r2SCAN+rVV10 predicts that a 5-atom Cu cluster on Si(111), with one CH3 on each top Si atom (lowest heaped or upright form) (remark: may include a change of the surface itself) has a shortest Cu-Cu distance within the cluster of 2.29 Å, a shortest distance to a surface H atom of 1.94 Å, a net Bader charge on the cluster of 0.00 e, a net Hirshfeld spin moment on the cluster of 0.9 μB and an adhesion energy against the free cluster frozen in this shape (positive if bound) of 1.15 eV. r2SCAN+rVV10 predicts that Cu_3 cluster on monolayer WS2 (most stable flat-lying geometry) has a shortest Cu-Cu distance within the cluster of 2.28 Å, a shortest distance to a surface S atom of 2.18 Å, a net Bader charge on the cluster of 0.51 e, a net Hirshfeld spin moment on the cluster of 0.3 μB and an adhesion energy against the free cluster frozen in this shape (positive if bound) of 2.21 eV. DFT (PBEsol) predicts that Cu5/Ti(0001) (most stable structure that is 3D or stands on the surface) (remark: the program warned about an electronic state; the slab's magnetism may be an artefact) has a shortest Cu-Cu distance within the cluster of 2.42 Å, a shortest distance to a surface Ti atom of 2.44 Å, a net Hirshfeld spin moment on the cluster of 0.0 μB and an adhesion energy against the free cluster frozen in this shape (positive if bound) of 10.34 eV. r2SCAN+rVV10 predicts that a 3-atom Cu cluster on TiN(111) capped by 1 ML NH occupying the N sites of the following layer (most stable structure that is 3D or stands on the surface) (remark: an idealized termination) has a shortest Cu-Cu distance within the cluster of 2.29 Å, a shortest distance to a surface N atom of 1.93 Å, a net Bader charge on the cluster of 0.57 e, a net Hirshfeld spin moment on the cluster of 0.0 μB and an adhesion energy against the free cluster frozen in this shape (positive if bound) of 3.32 eV.